Calculated properties

Si(100)-(2×1):H with one H per dimer atom, etch step (*Si)2(*SiH)Si(NH2) + H2O(g) → (*Si)2Si(NH2)(OH) + *SiH2 (H2O breaking the Si-Si dimer bond), 1.18 nm² cell / HSE06-D3(BJ)//r2SCAN+rVV10 (remark: r2SCAN+rVV10 missed its lab check on barriers) / forward barrier from the adsorbed state: 1.34 eV / ΔE‡ measured from the separated reactants: 1.02 eV / reverse barrier: 1.91 eV
β-Si3N4(0001) with 6.0 OH and 6.0 NH per nm², reaction O-H* + MoO2Br2 → O-MoO2Br* + HBr, 1.50 nm² cell / optB88-vdW//r2SCAN+rVV10 (remark: r2SCAN+rVV10 missed its lab check on barriers; the slab has a lower form) / activation energy E_a referenced to the adsorbed state: 0.99 eV / transition-state energy referenced to the reactants at infinite separation: 0.16 eV
non-crystalline SiO₂ bearing 4.1 surface OH groups per nm², reaction O-H* + SiHCl3 → O-SiCl3* + H2 (first ligand exchange), 1.45 nm² cell / r2SCAN+rVV10 (remark: this method missed its lab check on barriers; one patch of a glass that a learned potential made) / forward barrier from the adsorbed state: 1.23 eV / E(TS) − E(separated reactants): 0.59 eV / activation barrier for the reverse reaction, starting from the adsorbed products: 1.80 eV / overall energy barrier including desorption (largest rise from any state to a subsequent one): 1.23 eV
unpassivated MgO(100) surface, etch step PF3(g) → F (on 2 Mg) + PF2 (on 2 Mg and 1 O) (PF3 breaking its P-F bond), 1.41 nm² cell / rev-vdW-DF2//r2SCAN+rVV10 (remark: not checked against measurements; the path starts from an adduct; the saddle covers only a later part of the step; the saddle may be that of another motion) / activation energy relative to the start of the reaction path: 1.02 eV / ΔE‡ measured from the separated reactants: -0.18 eV
clean Ge(001)-(2×1), reaction BH3(g) → BH2* + H* (dissociative adsorption) at the two atoms of one dimer (bare Ge and bare Ge), 2.56 nm² cell / RPBE//r2SCAN+rVV10 (remark: r2SCAN+rVV10 missed its lab check on barriers) / E_a (relative to the adsorbed state): 0.18 eV / apparent barrier referenced to separated reactants: -0.69 eV
Cu₂O(100) with 5.6 bridging OH per 100 Å² (model for the native oxide on copper), reaction [C4H9O3P]H* + Ru(EtCp)2 → [C4H9O3P]Ru(EtCp)* + EtCpH (Ru(EtCp)2 = bis(ethylcyclopentadienyl)ruthenium) at a full inhibitor layer of butylphosphonic acid (bound by BuPO3H2 + OH* → PC4H10O3* + H2O; 5.6 per nm²), 1.43 nm² cell / rev-vdW-DF2//r2SCAN+rVV10 (remark: not checked against measurements; a surface atom is drawn up, over an unknown barrier; crowded by its periodic images; from a constrained structure, not a true saddle) / activation energy E_a referenced to the adsorbed state: 8.49 eV
bare (110) facet of IrO₂, etch step CH3Cl(g) → CH3 (on 1 Ir) + Cl (on 1 Ir) (CH3Cl breaking its C-Cl bond), 1.20 nm² cell / rev-vdW-DF2//r2SCAN+rVV10 (remark: not checked against measurements; its electronic state is in doubt) / activation energy E_a, referenced to the adsorbed state: 0.90 eV / energy of the TS referenced to the separated reactants: -0.51 eV / reverse barrier: 1.82 eV
clean 2×1 two-atomic-layer Ge film on Si(001), reaction SiH2Cl2(g) → SiHCl2* + H* (dissociative adsorption) at the two atoms of one dimer (bare Ge and bare Ge), 2.36 nm² cell / HSE06-D3(BJ)//r2SCAN+rVV10 (remark: r2SCAN+rVV10 missed its lab check on barriers) / E_a (relative to the adsorbed state): 0.68 eV / apparent barrier referenced to separated reactants: 0.06 eV / reverse barrier: 1.88 eV / overall activation energy, largest rise from any state to a later one: 0.68 eV
otherwise clean GaN(10-10), reaction OH* → O* + H* (decomposition of an adsorbed fragment; the group's H moves to a surface N atom that is three or more bonds from its site, and its O atom bonds to a surface Ga atom that is two bonds from its site) at two bonded surface atoms (Ga-OH and N-H), 1.32 nm² cell / RPBE//r2SCAN+rVV10 (remark: r2SCAN+rVV10 missed its lab check on barriers) / activation energy: 1.33 eV / reverse barrier: 0.59 eV
HfO₂(1̄11) (monoclinic, fluorinated surface, 18.3 F/nm²), ligand transfer F* + BBr3 → Br* + BFBr2, which hands Br to a top Hf atom (originally bonded to 5 F and 3 O), 1.31 nm² cell / rev-vdW-DF2//r2SCAN+rVV10 (remark: r2SCAN+rVV10 missed its lab check on barriers; a lower path may exist; a surface atom is also pulled from its site; the starting site has a lower form; the surface is metastable, as it has a lower form) / activation energy E_a, referenced to the adsorbed state: 0.73 eV / energy of the TS referenced to the separated reactants: 0.39 eV / reverse activation barrier relative to the adsorbed products: 0.66 eV
non-crystalline Ta₂O₅ with 4.7 surface OH groups per square nanometer, reaction O-H* + RuCp2 → O-Ru(C5H5)* + CpH (RuCp2 = bis(cyclopentadienyl)ruthenium), 1.27 nm² cell / ωB97M-V//r2SCAN+rVV10 (remark: r2SCAN+rVV10 missed its lab check on barriers; one patch of a glass that a learned potential made; the slab has a lower form) / activation energy E_a referenced to the adsorbed state: 1.61 eV / transition-state energy referenced to the reactants at infinite separation: 0.41 eV
bare Ru(0001), reaction Hf(NMe2)4 → Hf(NMe2)3* + NMe2* (Hf(NMe2)4 = tetrakis(dimethylamido)hafnium), 1.01 nm² cell / r2SCAN+rVV10 (remark: this method missed its lab check on barriers; crowded by its periodic images) / activation energy E_a referenced to the adsorbed state: 0.80 eV / transition-state energy referenced to the reactants at infinite separation: -3.19 eV
TiN (100), bare, reaction [C4H10O3P]* + Ru(chd)(CO)3 → [C4H10O3P]Ru(chd)(CO)2* + CO (Ru(chd)(CO)3 = tricarbonyl(1,3-cyclohexadiene)ruthenium) at a full inhibitor layer of butylphosphonic acid (bound by BuPO3H2 → PC4H10O3* + ½ H2; 5.6 per nm²), 1.78 nm² cell / r2SCAN+rVV10 (remark: not checked against measurements; from a constrained structure, not a true saddle; its electronic state is in doubt) / activation energy E_a referenced to the adsorbed state: 8.07 eV
amorphous Si2N2O, reaction Si-O + HBr → Si-Br + H-O of one molecule with one Si-O bond, at the bond with the lowest transition state found / r2SCAN on r2SCAN+rVV10 geometries (remark: barely checked against measurements; a learned potential made the glass; probably about 0.2 eV too low, to judge by coupled cluster on molecules; the attacked bond doesn't fully break) / activation energy E_a from the lowest-energy pre-reaction state at the bond: 0.23 eV
clean (110) facet of Mo, reaction PhPO3H2 → C6H6O3P* + H* (by O-H scission; PhPO3H2 = phenylphosphonic acid), 1.12 nm² cell / RPBE//r2SCAN+rVV10 (remark: r2SCAN+rVV10 missed its lab check on barriers) / activation energy E_a referenced to the adsorbed state: 0.08 eV / transition-state energy referenced to the reactants at infinite separation: -1.35 eV
bare (001) face of tetragonal-phase SrTiO₃, terminated by a SrO plane, etch step *OH + *OH → *O + H2O(g) (H2O forming from OH and a neighbouring OH; once the site has reacted with 2 HF), 1.21 nm² cell / rev-vdW-DF2//r2SCAN+rVV10 (remark: not checked against measurements; the initial surface may have a lower form) / activation energy: 0.88 eV / reverse barrier from an intermediate: 0.13 eV
bare InP (001) slab with a mixed-dimer 2×4 reconstruction, reaction PH2C(CH3)3(g) → PHC(CH3)3* + H* (dissociative adsorption; PHC(CH3)3 goes to the In atom and H to the P atom) at the two atoms of one dimer (bare In and bare P), 2.77 nm² cell / RPBE//r2SCAN+rVV10 (remark: r2SCAN+rVV10 missed its lab check on barriers) / E_a (relative to the adsorbed state): 0.82 eV / apparent barrier referenced to separated reactants: 0.76 eV / reverse barrier: 1.04 eV
non-crystalline Hf₂Si₂O₅N₂, reaction Si-N + NH3 → Si-NH2 + H-N of one molecule with one Si-N bond, at one 1.78 Å bond picked for a low transition state, with the attacked Si bonded to 2 O and 2 N, and the leaving N to 1 Si and 3 Hf at angles of 98°, 112° and 136° to the bond / r2SCAN on r2SCAN+rVV10 geometries (remark: barely checked against measurements; a learned potential made the glass; other bonds change too; probably about 0.2 eV too low, to judge by coupled cluster on molecules; the search is unsure in glasses with a metal; the highest of 2 saddles; includes the molecule's move from another atom, where it may react more easily; a higher saddle may lie on the way) / activation energy E_a from the lowest-energy pre-reaction state at the bond: 0.39 eV
non-crystalline Al₂O₃ with 7.2 surface OH groups per square nanometer, reaction O-H* + WOCl4 → O-WOCl3* + HCl, 1.11 nm² cell / rev-vdW-DF2//r2SCAN+rVV10 (remark: r2SCAN+rVV10 missed its lab check on barriers; a higher saddle may lie on the way; includes a surface proton's move; one patch of a glass that a learned potential made; other bonds change too; the slab has a lower form) / activation energy E_a referenced to the adsorbed state: 0.37 eV
defective α-AlF₃(011̄2) surface with one AlF₃ added as an ad-unit, ligand transfer F* + SiCl(CH3)3 → Cl* + SiF(CH3)3, which hands Cl to the added Al atom (originally bonded to 5 F), 1.92 nm² cell / rev-vdW-DF2//r2SCAN+rVV10 (remark: r2SCAN+rVV10 missed its lab check on barriers; the barrier may be largely the molecule's release from another site) / activation energy E_a, referenced to the adsorbed state: 1.71 eV / energy of the TS referenced to the separated reactants: 0.75 eV / reverse activation barrier relative to the adsorbed products: 1.28 eV / overall barrier including desorption (largest rise from any state to a later one): 1.71 eV
clean (111) facet of Pt, reaction Mo(CO)6 → Mo(CO)5* + CO*, 1.07 nm² cell / RPBE//r2SCAN+rVV10 (remark: r2SCAN+rVV10 missed its lab check on barriers; a lower, reacted state exists; its electronic state is in doubt) / activation energy E_a referenced to the adsorbed state: 0.08 eV
4H-SiC(0001) with single-bilayer steps and hydrogen passivation everywhere but the reaction site, reaction SiH2Cl* + H* → SiH2* + HCl(g) (elimination from an adsorbed fragment; the group's Cl leaves with the other site's H, and its Si atom bonds to that site) at an atom of a step's edge and a top atom bonded to it (C-SiH2Cl and Si-H), 2.62 nm² cell / ωB97M-V//r2SCAN+rVV10 with a CCSD(T) cluster correction (remark: not checked against measurements) / activation energy from the start of the reaction path: 3.22 eV / E_a,rev (from adsorbed products): 0.56 eV
zinc-blende ZnS(110), with one H2S for each top Zn, a third of them split into SH and H, reaction S-H* + SiMe3(NMe2) → S-SiMe3* + HNMe2 (first ligand exchange), 1.22 nm² cell / RPBE//r2SCAN+rVV10 (remark: r2SCAN+rVV10 missed its lab check on barriers; a barrierless path may exist; a higher saddle may lie on the way; a lower path may exist; the reference surface relaxed to a lower form; the saddle covers only a later part of the step) / activation energy from the start of the reaction path: 3.11 eV / apparent barrier referenced to separated reactants: 3.21 eV / E_a,rev (from adsorbed products): 1.14 eV / overall energy barrier including desorption (largest rise from any state to a later one): 3.21 eV
β-phase Ga₂O₃(010) surface after hydroxylation, with areal densities of 5.8 nm⁻² for terminal OH and 5.8 nm⁻² for bridging OH, reaction O-ZnEt* + H2O → O-Zn(OH)* + C2H6 (co-reactant's ligand exchange; following O-H* + ZnEt2 → O-ZnEt* + C2H6; the grafted Zn is bonded to one O and two OH of the surface), 1.37 nm² cell / r2SCAN+rVV10 (remark: this method missed its lab check on barriers; the barrier may be largely the molecule's release from another site) / E_a (relative to the adsorbed state): 0.58 eV / apparent barrier referenced to separated reactants: -0.35 eV / E_a,rev (from adsorbed products): 1.06 eV
clean Si(001)-2×1, with its top layer of P, reaction 2 P (top layer) → P2(g) + a dimer vacancy (desorption of a group V dimer) at the two atoms of one dimer (bare P and bare P), 2.36 nm² cell / RPBE//r2SCAN+rVV10 (remark: not checked against measurements; for the first to leave a perfect terrace; no saddle was found) / activation energy: 5.02 eV
non-crystalline GeO₂, reaction Ge-O + H2O → Ge-OH + H-O of one molecule with one Ge-O bond, at one 1.75 Å bond picked as typical, with the attacked Ge bonded to 4 O, and the leaving O to 2 Ge at an angle of 132° to the bond / PBE0-D3(BJ) on r2SCAN+rVV10 geometries (remark: barely checked against measurements; a learned potential made the glass; other bonds change too; probably about 0.2 eV too low, to judge by coupled cluster on molecules; the attacked bond doesn't fully break) / activation energy E_a from the lowest-energy pre-reaction state at the bond: 1.45 eV